Relaxed structures from a DFT study of Ta at the Σ5 (310)[001] symmetric tilt grain boundary in bcc W

They can include metastable forms and reference structures, such as a clean host or a free molecule. Learned potentials proposed many of the starting structures, and made any amorphous part.

A periodic cell (TaW129), relaxed in r2SCAN with the first 15 atoms held:
130
Lattice="7.9225 5.0106 0 -7.9225 5.0106 0 0 0 26.6772" pbc="T T T"
W -6.338 4.475 0
W -3.169 4.475 0
W 0 4.475 0
W 3.169 4.476 0
W 6.338 4.475 0
W 0.373 1.506 1.23
W -4.381 6.518 1.23
W -1.212 6.517 1.23
W 1.957 6.517 1.23
W 5.126 6.517 1.23
W -0.372 1.506 25.447
W -5.125 6.518 25.447
W -1.957 6.517 25.447
W 1.212 6.517 25.447
W 4.381 6.517 25.447
W -4.456 3.513 2.146
W -1.287 3.513 2.146
W 1.882 3.513 2.146
W 5.051 3.513 2.146
W 0.298 8.523 2.146
W -6.032 5.499 3.161
W -2.864 5.499 3.161
W 0.305 5.499 3.162
W 3.474 5.499 3.162
W 6.644 5.499 3.162
W -2.863 2.51 4.173
W 0.306 2.51 4.173
W 3.475 2.51 4.174
W -1.278 7.521 4.174
W 1.891 7.521 4.173
W -4.451 4.507 5.16
W -1.282 4.507 5.161
W 1.887 4.508 5.162
W 5.056 4.508 5.162
W 0.303 9.519 5.162
W -1.279 1.499 6.159
W 1.89 1.499 6.158
W -2.863 6.509 6.157
W 0.305 6.51 6.159
W 3.474 6.509 6.158
W -2.864 3.505 7.171
W 0.304 3.505 7.17
W 3.474 3.506 7.171
W -1.279 8.516 7.171
W 1.889 8.515 7.171
W 0.3 0.497 8.169
W -4.452 5.504 8.162
W -1.283 5.505 8.165
W 1.886 5.506 8.17
W 5.054 5.509 8.169
W -1.279 2.495 9.158
W 1.89 2.494 9.157
W -2.862 7.508 9.15
W 0.304 7.504 9.159
W 3.473 7.505 9.156
W -6.042 4.514 10.167
W -2.869 4.517 10.17
W 0.303 4.513 10.171
W 3.47 4.52 10.169
W 6.638 4.521 10.169
W 0.291 1.492 11.189
W -4.471 6.507 11.151
W -1.282 6.508 11.172
W 1.882 6.501 11.188
W 5.05 6.502 11.19
W -4.409 3.482 12.095
W -1.219 3.499 12.111
W 1.955 3.491 12.109
W 5.116 3.498 12.1
W 0.362 8.512 12.106
W -6.345 5.538 13.342
W 0.005 5.538 13.334
W 3.167 5.534 13.34
W 6.337 5.534 13.337
Ta -3.17 5.584 13.338
W -5.122 3.499 14.566
W -1.933 3.482 14.583
W 1.219 3.501 14.571
W 4.387 3.497 14.577
W -0.375 8.501 14.568
W -0.302 1.491 15.488
W -5.061 6.509 15.505
W -1.872 6.508 15.526
W 1.289 6.504 15.487
W 4.453 6.503 15.486
W -6.643 4.514 16.506
W -3.471 4.518 16.507
W -0.298 4.515 16.51
W 2.867 4.522 16.508
W 6.035 4.521 16.508
W -1.89 2.495 17.522
W 1.279 2.494 17.519
W -3.477 7.509 17.527
W -0.307 7.505 17.52
W 2.863 7.507 17.519
W -0.305 0.496 18.507
W -5.058 5.505 18.511
W -1.889 5.504 18.516
W 1.281 5.508 18.508
W 4.449 5.509 18.508
W -3.474 3.505 19.506
W -0.306 3.504 19.506
W 2.863 3.506 19.506
W -1.89 8.516 19.506
W 1.28 8.516 19.507
W -1.891 1.498 20.519
W 1.278 1.499 20.519
W -3.476 6.509 20.52
W -0.307 6.51 20.52
W 2.862 6.509 20.519
W -5.059 4.507 21.515
W -1.89 4.506 21.516
W 1.279 4.508 21.515
W 4.448 4.508 21.515
W -0.306 9.518 21.515
W -3.478 2.509 22.504
W -0.309 2.509 22.504
W 2.86 2.509 22.504
W -1.893 7.519 22.504
W 1.276 7.52 22.505
W -6.644 5.499 23.516
W -3.475 5.499 23.516
W -0.307 5.498 23.516
W 2.862 5.498 23.516
W 6.032 5.498 23.516
W -5.054 3.513 24.532
W -1.885 3.512 24.532
W 1.284 3.513 24.532
W 4.453 3.513 24.532
W -0.301 8.523 24.532

A periodic cell (TaW129), relaxed in r2SCAN with the first 15 atoms held:
130
Lattice="7.9225 5.0106 0 -7.9225 5.0106 0 0 0 26.6772" pbc="T T T"
W -6.338 4.475 0
W -3.169 4.475 0
W 0 4.475 0
W 3.169 4.476 0
W 6.338 4.475 0
W 0.373 1.506 1.23
W -4.381 6.518 1.23
W -1.212 6.517 1.23
W 1.957 6.517 1.23
W 5.126 6.517 1.23
W -0.372 1.506 25.447
W -5.125 6.518 25.447
W -1.957 6.517 25.447
W 1.212 6.517 25.447
W 4.381 6.517 25.447
W -4.456 3.514 2.146
W -1.287 3.514 2.147
W 1.882 3.514 2.146
W 5.051 3.514 2.147
W 0.298 8.524 2.147
W -6.033 5.5 3.163
W -2.864 5.5 3.162
W 0.306 5.5 3.162
W 3.475 5.5 3.163
W 6.644 5.5 3.163
W -2.864 2.512 4.174
W 0.306 2.512 4.175
W 3.475 2.512 4.176
W -1.279 7.523 4.175
W 1.89 7.523 4.176
W -4.45 4.511 5.163
W -1.282 4.511 5.163
W 1.887 4.511 5.163
W 5.056 4.511 5.164
W 0.303 9.522 5.164
W -1.279 1.503 6.16
W 1.89 1.502 6.161
W -2.864 6.513 6.159
W 0.306 6.512 6.158
W 3.475 6.513 6.161
W -2.864 3.509 7.17
W 0.306 3.51 7.172
W 3.475 3.509 7.176
W -1.279 8.521 7.173
W 1.889 8.519 7.176
W 0.301 0.503 8.169
W -4.454 5.511 8.169
W -1.283 5.513 8.174
W 1.887 5.511 8.169
W 5.055 5.514 8.169
W -1.278 2.499 9.158
W 1.888 2.501 9.161
W -2.87 7.515 9.157
W 0.314 7.516 9.154
W 3.479 7.512 9.159
W -6.036 4.524 10.172
W -2.875 4.511 10.166
W 0.306 4.515 10.17
W 3.466 4.524 10.171
W 6.638 4.521 10.176
W 0.295 1.495 11.186
W -4.459 6.508 11.196
Ta -1.291 6.509 11.225
W 1.882 6.507 11.193
W 5.05 6.508 11.185
W -4.385 3.496 12.107
W -1.221 3.49 12.111
W 1.943 3.497 12.11
W 5.09 3.538 12.115
W 0.387 8.537 12.113
W -6.346 5.549 13.347
W 3.178 5.535 13.336
W 6.336 5.552 13.345
W -3.19 5.512 13.354
W 0.026 5.495 13.368
W -5.127 3.493 14.567
W -1.954 3.483 14.574
W 1.217 3.483 14.579
W 4.374 3.49 14.576
W -0.378 8.501 14.559
W -0.299 1.483 15.496
W -5.052 6.492 15.497
W -1.883 6.492 15.48
W 1.288 6.495 15.49
W 4.454 6.495 15.492
W -6.643 4.507 16.504
W -3.473 4.509 16.506
W -0.305 4.51 16.509
W 2.865 4.51 16.509
W 6.034 4.508 16.503
W -1.891 2.488 17.52
W 1.279 2.488 17.521
W -3.473 7.498 17.518
W -0.306 7.499 17.515
W 2.863 7.5 17.518
W -0.306 0.489 18.508
W -5.059 5.501 18.509
W -1.89 5.501 18.506
W 1.279 5.501 18.507
W 4.449 5.501 18.508
W -3.475 3.5 19.504
W -0.306 3.5 19.505
W 2.863 3.5 19.504
W -1.89 8.51 19.503
W 1.278 8.511 19.503
W -1.891 1.494 20.518
W 1.278 1.494 20.518
W -3.476 6.505 20.518
W -0.307 6.505 20.517
W 2.862 6.505 20.518
W -5.059 4.503 21.514
W -1.89 4.504 21.513
W 1.279 4.504 21.514
W 4.448 4.503 21.514
W -0.306 9.514 21.514
W -3.478 2.506 22.503
W -0.309 2.506 22.503
W 2.86 2.506 22.503
W -1.893 7.516 22.502
W 1.275 7.516 22.502
W -6.644 5.497 23.515
W -3.475 5.496 23.515
W -0.306 5.496 23.515
W 2.863 5.497 23.515
W 6.032 5.497 23.515
W -5.055 3.511 24.531
W -1.886 3.511 24.531
W 1.283 3.512 24.531
W 4.452 3.511 24.531
W -0.301 8.522 24.531

A periodic cell (TaW129), relaxed in r2SCAN with the first 15 atoms held:
130
Lattice="7.9225 5.0106 0 -7.9225 5.0106 0 0 0 26.6772" pbc="T T T"
W -6.338 4.475 0
W -3.169 4.475 0
W 0 4.475 0
W 3.169 4.476 0
W 6.338 4.475 0
W 0.373 1.506 1.23
W -4.381 6.518 1.23
W -1.212 6.517 1.23
W 1.957 6.517 1.23
W 5.126 6.517 1.23
W -0.372 1.506 25.447
W -5.125 6.518 25.447
W -1.957 6.517 25.447
W 1.212 6.517 25.447
W 4.381 6.517 25.447
W -4.455 3.513 2.148
W -1.286 3.513 2.147
W 1.882 3.513 2.147
W 5.051 3.513 2.147
W 0.298 8.524 2.147
W -6.033 5.499 3.163
W -2.863 5.499 3.163
W 0.306 5.499 3.162
W 3.475 5.5 3.163
W 6.644 5.499 3.162
W -2.863 2.51 4.176
W 0.307 2.51 4.176
W 3.476 2.51 4.175
W -1.278 7.521 4.173
W 1.891 7.521 4.175
W -4.449 4.509 5.166
W -1.281 4.509 5.164
W 1.888 4.508 5.166
W 5.057 4.508 5.162
W 0.304 9.518 5.163
W -1.278 1.501 6.159
W 1.891 1.499 6.162
W -2.862 6.51 6.159
W 0.307 6.51 6.158
W 3.476 6.51 6.162
W -2.862 3.509 7.175
W 0.306 3.509 7.175
W 3.473 3.505 7.173
W -1.278 8.515 7.172
W 1.893 8.516 7.173
W 0.312 0.504 8.163
W -4.448 5.509 8.173
W -1.281 5.507 8.17
W 1.884 5.509 8.173
W 5.048 5.514 8.163
W -1.276 2.498 9.164
W 1.892 2.498 9.163
W -2.87 7.495 9.157
W 0.317 7.495 9.156
W 3.479 7.509 9.163
W -6.034 4.516 10.178
W -2.864 4.517 10.175
W 0.302 4.517 10.175
W 3.47 4.517 10.176
Ta 6.64 4.52 10.18
W 0.307 1.506 11.206
W -4.454 6.5 11.193
W -1.284 6.501 11.192
W 1.883 6.496 11.192
W 5.04 6.514 11.205
W -4.382 3.498 12.112
W -1.218 3.504 12.112
W 1.951 3.499 12.109
W 5.115 3.486 12.128
W 0.391 8.493 12.13
W -6.332 5.538 13.346
W -3.169 5.536 13.342
W -0.003 5.535 13.343
W 3.164 5.536 13.345
W 6.34 5.534 13.337
W -5.126 3.497 14.573
W -1.958 3.495 14.571
W 1.212 3.495 14.571
W 4.381 3.497 14.576
W -0.37 8.51 14.578
W -0.3 1.492 15.489
W -5.054 6.501 15.491
W -1.885 6.502 15.489
W 1.283 6.502 15.489
W 4.452 6.501 15.489
W -6.644 4.516 16.507
W -3.475 4.516 16.506
W -0.306 4.515 16.505
W 2.862 4.516 16.506
W 6.032 4.517 16.506
W -1.892 2.494 17.518
W 1.276 2.494 17.518
W -3.477 7.505 17.519
W -0.308 7.505 17.519
W 2.861 7.505 17.518
W -0.307 0.496 18.508
W -5.06 5.506 18.508
W -1.891 5.506 18.507
W 1.277 5.506 18.507
W 4.446 5.506 18.507
W -3.476 3.505 19.503
W -0.308 3.505 19.503
W 2.861 3.505 19.503
W -1.892 8.515 19.503
W 1.277 8.515 19.503
W -1.893 1.498 20.518
W 1.276 1.498 20.517
W -3.477 6.508 20.518
W -0.308 6.508 20.518
W 2.861 6.508 20.517
W -5.06 4.507 21.514
W -1.891 4.507 21.514
W 1.278 4.507 21.514
W 4.447 4.507 21.514
W -0.307 9.517 21.514
W -3.479 2.508 22.503
W -0.31 2.508 22.503
W 2.859 2.509 22.503
W -1.894 7.519 22.502
W 1.275 7.519 22.503
W -6.645 5.498 23.515
W -3.476 5.498 23.515
W -0.307 5.498 23.515
W 2.862 5.498 23.515
W 6.031 5.498 23.515
W -5.055 3.513 24.531
W -1.886 3.513 24.531
W 1.283 3.513 24.531
W 4.452 3.513 24.531
W -0.301 8.523 24.531

A periodic cell (TaW129), relaxed in r2SCAN with the first 15 atoms held:
130
Lattice="7.9225 5.0106 0 -7.9225 5.0106 0 0 0 26.6772" pbc="T T T"
W -6.338 4.475 0
W -3.169 4.475 0
W 0 4.475 0
W 3.169 4.476 0
W 6.338 4.475 0
W 0.373 1.506 1.23
W -4.381 6.518 1.23
W -1.212 6.517 1.23
W 1.957 6.517 1.23
W 5.126 6.517 1.23
W -0.372 1.506 25.447
W -5.125 6.518 25.447
W -1.957 6.517 25.447
W 1.212 6.517 25.447
W 4.381 6.517 25.447
W -4.454 3.511 2.146
W -1.285 3.51 2.145
W 1.884 3.511 2.147
W 5.053 3.511 2.146
W 0.299 8.522 2.147
W -6.03 5.495 3.161
W -2.861 5.495 3.161
W 0.307 5.495 3.16
W 3.476 5.496 3.162
W 6.645 5.495 3.162
W -2.861 2.505 4.174
W 0.308 2.506 4.175
W 3.478 2.505 4.173
W -1.276 7.516 4.175
W 1.893 7.516 4.174
W -4.447 4.502 5.162
W -1.278 4.501 5.16
W 1.891 4.503 5.164
W 5.06 4.502 5.162
W 0.306 9.513 5.163
W -1.275 1.492 6.16
W 1.895 1.492 6.158
W -2.859 6.503 6.159
W 0.31 6.502 6.157
W 3.479 6.503 6.16
W -2.859 3.497 7.171
W 0.31 3.497 7.174
W 3.479 3.496 7.17
W -1.275 8.508 7.171
W 1.895 8.508 7.173
W 0.305 0.487 8.171
W -4.447 5.499 8.166
W -1.277 5.497 8.161
W 1.894 5.496 8.171
W 5.06 5.498 8.168
W -1.273 2.487 9.159
W 1.894 2.483 9.156
W -2.856 7.497 9.164
W 0.317 7.496 9.154
W 3.482 7.499 9.159
W -6.027 4.507 10.172
W -2.863 4.501 10.168
W 0.303 4.508 10.171
W 3.469 4.509 10.16
W 6.654 4.507 10.169
W 0.3 1.484 11.188
W -4.46 6.48 11.18
W -1.262 6.464 11.16
W 1.891 6.49 11.186
W 5.054 6.488 11.186
W -4.38 3.483 12.109
W -1.217 3.49 12.111
W 1.957 3.49 12.106
W 0.388 8.496 12.113
Ta 5.153 3.463 12.154
W -6.344 5.538 13.342
W -3.187 5.525 13.341
W -0.012 5.541 13.341
W 3.167 5.535 13.34
W 6.348 5.575 13.369
W -5.127 3.505 14.572
W -1.958 3.508 14.574
W 1.207 3.51 14.568
W 4.363 3.524 14.619
W -0.376 8.53 14.57
W -0.304 1.506 15.495
W -5.064 6.512 15.491
W -1.895 6.519 15.479
W 1.277 6.515 15.487
W 4.447 6.519 15.494
W -6.646 4.527 16.507
W -3.479 4.529 16.505
W -0.31 4.53 16.505
W 2.855 4.531 16.512
W 6.032 4.531 16.515
W -1.896 2.508 17.521
W 1.273 2.506 17.521
W -3.48 7.514 17.525
W -0.313 7.516 17.516
W 2.856 7.516 17.519
W -0.309 0.506 18.51
W -5.063 5.515 18.508
W -1.896 5.518 18.506
W 1.272 5.517 18.509
W 4.443 5.517 18.511
W -3.48 3.514 19.504
W -0.311 3.514 19.505
W 2.859 3.514 19.505
W -1.895 8.524 19.505
W 1.274 8.524 19.504
W -1.895 1.505 20.52
W 1.274 1.506 20.519
W -3.479 6.515 20.52
W -0.31 6.516 20.518
W 2.859 6.516 20.519
W -5.062 4.513 21.515
W -1.893 4.513 21.514
W 1.276 4.513 21.515
W 4.445 4.513 21.515
W -0.308 9.523 21.515
W -3.48 2.513 22.503
W -0.311 2.513 22.504
W 2.858 2.513 22.504
W -1.896 7.524 22.503
W 1.273 7.524 22.503
W -6.646 5.502 23.515
W -3.477 5.502 23.516
W -0.308 5.502 23.515
W 2.861 5.502 23.516
W 6.03 5.502 23.516
W -5.055 3.514 24.532
W -1.886 3.514 24.531
W 1.283 3.514 24.532
W 4.452 3.515 24.532
W -0.302 8.525 24.532

A slab (TaW129), relaxed in r2SCAN with the first 15 atoms held:
130
Lattice="7.9225 5.0106 0 -7.9225 5.0106 0 0 0 37.97" pbc="T T F"
W -0.352 1.51 18.25
W -5.105 6.521 18.25
W -1.937 6.521 18.25
W 1.232 6.521 18.25
W 4.401 6.521 18.25
W -6.332 4.482 19.484
W -3.163 4.482 19.484
W 0.006 4.482 19.484
W 3.174 4.482 19.484
W 6.343 4.482 19.484
W 0.369 1.511 20.71
W -4.384 6.522 20.71
W -1.216 6.522 20.71
W 1.953 6.522 20.71
W 5.122 6.522 20.71
Ta -3.458 5.513 6.394
W -6.628 5.422 6.499
W -0.291 5.422 6.5
W 2.883 5.434 6.494
W 6.042 5.434 6.493
W -5.06 3.54 7.321
W -1.863 3.54 7.321
W 4.46 3.549 7.318
W 1.298 3.551 7.305
W -0.299 8.562 7.305
W -0.297 1.516 8.28
W -5.052 6.528 8.293
W -1.869 6.528 8.293
W 1.298 6.527 8.28
W 4.462 6.527 8.277
W -6.628 4.497 9.323
W -3.459 4.509 9.3
W -0.29 4.497 9.324
W 2.878 4.506 9.322
W 6.05 4.506 9.322
W -1.873 2.493 10.311
W 1.297 2.491 10.308
W -3.458 7.505 10.311
W -0.291 7.502 10.308
W 2.878 7.504 10.311
W -0.293 0.5 11.308
W -5.045 5.509 11.312
W -1.878 5.509 11.312
W 1.292 5.51 11.308
W 4.461 5.512 11.309
W -3.464 3.512 12.307
W -0.297 3.509 12.312
W 2.873 3.51 12.31
W -1.88 8.521 12.31
W 1.29 8.52 12.312
W -1.874 1.504 13.317
W 1.296 1.505 13.315
W -3.458 6.516 13.317
W -0.291 6.515 13.315
W 2.879 6.515 13.317
W -5.041 4.514 14.317
W -1.873 4.515 14.317
W 1.296 4.515 14.317
W 4.465 4.515 14.317
W -0.288 9.525 14.317
W -3.462 2.517 15.303
W -0.294 2.517 15.305
W 2.876 2.517 15.303
W -1.877 7.528 15.304
W 1.292 7.527 15.305
W -6.629 5.505 16.316
W -3.46 5.504 16.316
W -0.291 5.505 16.316
W 2.877 5.505 16.317
W 6.046 5.504 16.317
W -5.039 3.517 17.336
W -1.871 3.518 17.336
W 1.298 3.517 17.337
W 4.467 3.517 17.337
W -0.286 8.528 17.336
W -4.455 3.519 21.631
W -1.286 3.519 21.632
W 1.883 3.519 21.632
W 5.052 3.519 21.632
W 0.298 8.529 21.631
W -6.035 5.505 22.65
W -2.866 5.505 22.65
W 0.302 5.505 22.65
W 3.471 5.505 22.65
W 6.641 5.505 22.65
W -2.865 2.516 23.659
W 0.304 2.516 23.659
W 3.473 2.516 23.659
W -1.281 7.527 23.659
W 1.888 7.527 23.659
W -4.453 4.512 24.65
W -1.284 4.512 24.651
W 1.885 4.512 24.65
W 5.054 4.512 24.65
W 0.301 9.523 24.65
W -1.284 1.504 25.647
W 1.885 1.504 25.647
W -2.869 6.515 25.647
W 0.3 6.515 25.647
W 3.469 6.515 25.647
W -2.865 3.506 26.656
W 0.304 3.506 26.656
W 3.473 3.506 26.656
W -1.28 8.517 26.656
W 1.889 8.517 26.656
W 0.305 0.489 27.658
W -4.449 5.5 27.658
W -1.28 5.5 27.658
W 1.889 5.5 27.658
W 5.058 5.5 27.658
W -1.281 2.496 28.642
W 1.888 2.496 28.642
W -2.865 7.507 28.642
W 0.304 7.507 28.642
W 3.473 7.507 28.642
W -6.038 4.518 29.683
W -2.869 4.519 29.683
W 0.3 4.518 29.683
W 3.469 4.519 29.683
W 6.638 4.518 29.683
W 0.299 1.549 30.657
W -4.454 6.559 30.657
W -1.285 6.559 30.658
W 1.884 6.559 30.658
W 5.053 6.56 30.657
W -4.45 3.433 31.467
W -1.281 3.433 31.467
W 1.888 3.433 31.467
W 5.057 3.433 31.467
W 0.304 8.444 31.467

A slab (TaW129), relaxed in r2SCAN with the first 15 atoms held:
130
Lattice="7.9225 5.0106 0 -7.9225 5.0106 0 0 0 37.97" pbc="T T F"
W -0.352 1.51 18.25
W -5.105 6.521 18.25
W -1.937 6.521 18.25
W 1.232 6.521 18.25
W 4.401 6.521 18.25
W -6.332 4.482 19.484
W -3.163 4.482 19.484
W 0.006 4.482 19.484
W 3.174 4.482 19.484
W 6.343 4.482 19.484
W 0.369 1.511 20.71
W -4.384 6.522 20.71
W -1.216 6.522 20.71
W 1.953 6.522 20.71
W 5.122 6.522 20.71
W -6.629 5.439 6.496
W -3.46 5.439 6.496
W -0.291 5.439 6.497
W 2.878 5.439 6.497
W 6.046 5.439 6.497
W -5.048 3.555 7.309
W -1.879 3.554 7.309
W 1.29 3.554 7.309
W 4.459 3.554 7.309
W -0.294 8.565 7.309
W -0.292 1.514 8.282
W -5.046 6.525 8.282
W -1.877 6.524 8.282
W 1.292 6.524 8.282
W 4.461 6.524 8.282
W -6.628 4.502 9.321
W -3.459 4.502 9.321
W -0.29 4.502 9.321
W 2.878 4.502 9.321
W 6.047 4.502 9.321
W -1.875 2.494 10.307
W 1.294 2.494 10.307
W -3.459 7.504 10.307
W -0.29 7.504 10.307
W 2.879 7.504 10.307
W -0.294 0.5 11.31
W -5.047 5.511 11.31
W -1.878 5.511 11.31
W 1.291 5.511 11.31
W 4.46 5.511 11.31
W -3.465 3.511 12.311
W -0.296 3.511 12.311
W 2.873 3.511 12.311
W -1.881 8.521 12.311
W 1.288 8.521 12.311
W -1.874 1.505 13.316
W 1.294 1.505 13.316
W -3.459 6.516 13.316
W -0.29 6.516 13.316
W 2.879 6.516 13.316
W -5.042 4.515 14.317
W -1.873 4.515 14.317
W 1.296 4.515 14.317
W 4.465 4.515 14.317
W -0.289 9.525 14.317
W -3.462 2.517 15.304
W -0.293 2.517 15.304
W 2.876 2.517 15.304
W -1.878 7.527 15.304
W 1.291 7.527 15.304
W -6.63 5.505 16.316
W -3.461 5.504 16.316
W -0.292 5.504 16.316
W 2.877 5.505 16.316
W 6.046 5.505 16.316
W -5.04 3.518 17.337
W -1.871 3.518 17.336
W 1.298 3.518 17.337
W 4.467 3.517 17.337
W -0.286 8.528 17.337
W -4.455 3.518 21.63
W -1.286 3.519 21.632
W 1.884 3.518 21.63
W 5.052 3.518 21.632
W 0.299 8.529 21.632
W -6.035 5.505 22.649
W -2.866 5.504 22.65
W 0.303 5.504 22.65
W 3.472 5.504 22.649
W 6.64 5.504 22.649
W -2.865 2.515 23.659
W 0.304 2.515 23.659
W 3.473 2.515 23.661
W -1.281 7.525 23.659
W 1.888 7.526 23.661
W -4.451 4.511 24.648
W 1.884 4.511 24.648
W -1.284 4.512 24.652
W 5.054 4.511 24.652
W 0.301 9.521 24.652
W -1.284 1.503 25.646
W 1.885 1.502 25.647
W -2.868 6.513 25.647
W 0.3 6.513 25.647
W 3.469 6.513 25.647
W -2.864 3.506 26.655
W 0.304 3.506 26.655
W 3.476 3.504 26.659
W -1.28 8.514 26.656
W 1.887 8.514 26.659
W 0.304 0.489 27.656
W -4.447 5.499 27.651
W -1.28 5.506 27.671
W 1.887 5.499 27.651
W 5.059 5.5 27.656
W -1.281 2.491 28.64
W 1.883 2.494 28.639
W -2.872 7.511 28.643
W 0.31 7.511 28.643
W 3.478 7.505 28.639
W -6.031 4.521 29.676
W -2.872 4.509 29.678
W 0.305 4.509 29.679
W 3.463 4.521 29.677
W 6.639 4.5 29.686
W 0.303 1.534 30.659
W 5.051 6.545 30.659
W -4.453 6.571 30.65
W 1.884 6.571 30.651
Ta -1.285 6.532 30.756
W -4.428 3.429 31.469
W -1.28 3.389 31.472
W 1.867 3.429 31.469
W 4.996 3.505 31.479
W 0.365 8.514 31.479

A slab (TaW129), relaxed in r2SCAN with the first 15 atoms held:
130
Lattice="7.9225 5.0106 0 -7.9225 5.0106 0 0 0 37.97" pbc="T T F"
W -0.352 1.51 18.25
W -5.105 6.521 18.25
W -1.937 6.521 18.25
W 1.232 6.521 18.25
W 4.401 6.521 18.25
W -6.332 4.482 19.484
W -3.163 4.482 19.484
W 0.006 4.482 19.484
W 3.174 4.482 19.484
W 6.343 4.482 19.484
W 0.369 1.511 20.71
W -4.384 6.522 20.71
W -1.216 6.522 20.71
W 1.953 6.522 20.71
W 5.122 6.522 20.71
W -6.629 5.439 6.497
W -3.46 5.439 6.497
W -0.291 5.439 6.497
W 2.878 5.439 6.497
W 6.046 5.439 6.497
W -5.048 3.554 7.309
W -1.879 3.554 7.309
W 1.29 3.554 7.309
W 4.459 3.554 7.309
W -0.294 8.565 7.309
W -0.292 1.514 8.282
W -5.046 6.524 8.282
W -1.877 6.524 8.282
W 1.292 6.524 8.282
W 4.461 6.524 8.282
W -6.628 4.502 9.321
W -3.459 4.502 9.321
W -0.29 4.502 9.321
W 2.879 4.502 9.321
W 6.047 4.502 9.321
W -1.875 2.493 10.307
W 1.294 2.494 10.307
W -3.459 7.504 10.307
W -0.29 7.504 10.307
W 2.879 7.504 10.307
W -0.294 0.5 11.31
W -5.047 5.511 11.31
W -1.878 5.511 11.31
W 1.291 5.511 11.31
W 4.46 5.511 11.31
W -3.465 3.511 12.311
W -0.296 3.511 12.311
W 2.873 3.511 12.311
W -1.881 8.521 12.311
W 1.288 8.521 12.311
W -1.874 1.505 13.316
W 1.294 1.505 13.316
W -3.459 6.516 13.316
W -0.29 6.516 13.316
W 2.879 6.516 13.316
W -5.042 4.515 14.317
W -1.873 4.515 14.317
W 1.296 4.515 14.317
W 4.465 4.515 14.317
W -0.289 9.525 14.317
W -3.462 2.517 15.304
W -0.293 2.517 15.304
W 2.876 2.517 15.304
W -1.878 7.527 15.304
W 1.291 7.527 15.304
W -6.63 5.504 16.316
W -3.461 5.504 16.316
W -0.291 5.504 16.316
W 2.877 5.504 16.316
W 6.046 5.504 16.316
W -5.04 3.517 17.337
W -1.871 3.517 17.337
W 1.298 3.518 17.337
W 4.467 3.517 17.337
W -0.286 8.528 17.337
W -4.455 3.518 21.631
W -1.285 3.518 21.631
W 1.884 3.519 21.633
W 5.052 3.519 21.631
W 0.299 8.53 21.632
W -6.034 5.505 22.649
W -2.866 5.504 22.648
W 0.303 5.504 22.648
W 3.472 5.505 22.651
W 6.641 5.505 22.651
W -2.865 2.516 23.659
W 0.304 2.516 23.662
W 3.473 2.515 23.658
W -1.281 7.526 23.658
W 1.889 7.526 23.662
W -4.452 4.511 24.649
W -1.283 4.511 24.649
W 5.055 4.513 24.649
W 1.887 4.511 24.654
W 0.301 9.522 24.653
W -1.284 1.507 25.649
W 1.883 1.502 25.646
W -2.868 6.513 25.646
W 0.303 6.512 25.646
W 3.47 6.517 25.649
W 3.465 3.512 26.647
W -1.269 8.523 26.646
W -2.864 3.505 26.656
W 0.302 3.506 26.66
W 1.893 8.517 26.66
W 0.304 0.491 27.661
W -4.459 5.486 27.654
W -1.268 5.486 27.654
W 1.892 5.502 27.661
W 5.059 5.503 27.659
W -1.282 2.495 28.647
W 1.884 2.494 28.646
W 0.309 7.505 28.646
W 3.475 7.506 28.647
Ta -2.865 7.509 28.651
W -6.036 4.516 29.689
W -2.867 4.518 29.688
W 0.301 4.516 29.689
W 3.462 4.526 29.698
W 6.648 4.526 29.698
W 0.298 1.549 30.661
W -4.466 6.557 30.686
W -1.27 6.557 30.687
W 1.888 6.559 30.661
W 5.054 6.561 30.666
W -4.449 3.436 31.475
W -1.279 3.436 31.475
W 1.882 3.428 31.48
W 5.058 3.44 31.482
W 0.313 8.439 31.48
